{"formula": "amorphous InGaZnO4", "case": "Zn atom (bonded to 4 O; 3.15 Å from the defect) at an O vacancy holding two H (charge 0; as two H on metals; the missing O was bonded to 3 In and 1 Zn; nearest metals In at 1.8 Å, Zn at 2.0 Å, In at 2.2 Å, In at 2.6 Å and Ga at 3.5 Å)", "xc": "LAK on r2SCAN geometries", "remark": "such values missed their lab check; a learned potential made the glass; includes a lasting rearrangement of the glass; the sign means little, as η is near 1", "⁶⁷Zn quadrupolar coupling constant C_Q [MHz]": -15.5}